HSE03 gives trigonal Hf2ZrO6 in P-3m1, trigonal a calculated direct gap Eg,dir of 5.087 eV.
GGA-PBE gives rhombohedral Li2NbPO6 in R3, rhombohedral (fixed Li2NbSbO6 cell) a calculated direct gap Eg,dir of 2.460 eV.
HSE gives monoclinic ZnGeSi2O7 in C2, monoclinic (fixed ZnSnSi2O7 cell) a calculated direct gap Eg,dir of 4.517 eV.
PBE0@PBE predicts that rhombohedral thallium antimony telluride in R-3m, rhombohedral has a calculated direct gap Eg,dir of 0.815 eV.
GW (G0W0 from PBE) gives tetragonal germanium disulfide in P4_2/nmc, tetragonal (-4.5% biaxial (001) strain at constant perpendicular cell length) a calculated direct gap Eg,dir of 2.780 eV.
revPBE predicts that BaCaHf2O6 in P4/mmm (at 5 GPa) has a calculated direct gap Eg,dir of 3.969 eV.
r²SCAN gives Y2O3 in R-3c (-2.4% biaxial strain in the (11-20) plane) a calculated direct gap Eg,dir of 5.036 eV. Experimentally, unstrained Y2O3 (Ia-3) has a band gap of 5.6 eV (approximate value).
GW (G0W0 from PBE) gives GaAlB2N4 in Cm (-3% biaxial strain in the (100) plane) a calculated direct gap Eg,dir of 5.519 eV.